Simulation summary

wurtzite AlN (P63mc), calcium substitutional on aluminum next to a calcium substitutional on aluminum, charge +1, spin 3/2, about C1 symmetry, nucleus: Ca with 5 N at 2.16 to 2.73 Å, part of the defect, 2.28 Å from the atom with the most spin
functional: HSE06
remark: the ground state is unsure
quadrupole coupling eQVzz/h of ⁴³Ca: 3.44 MHz
field-gradient asymmetry η: 0.33
net spin on the atom (in its Voronoi cell): 0.064 electrons
net s spin on the atom (in its PAW sphere): 0.006 electrons
net p spin on the atom (in its PAW sphere): 0.018 electrons
net d spin on the atom (in its PAW sphere): 0.042 electrons

beta-Ga2O3 (C2/m), nitrogen substitutional on oxygen next to a calcium substitutional on gallium, charge +3, spin 1/2, on the O site with 3 Ga at a mean 1.91 Å and the Ga site with 6 O at a mean 2.00 Å, about C1 symmetry, nucleus: Ca with 5 O at 2.13 to 2.33 Å, part of the defect, 3.39 Å from the atom with the most spin
functional: HSE06
quadrupole coupling eQVzz/h of ⁴³Ca: -8.44 MHz
field-gradient asymmetry η: 0.37
net spin on the atom (in its Voronoi cell): 0.003 electrons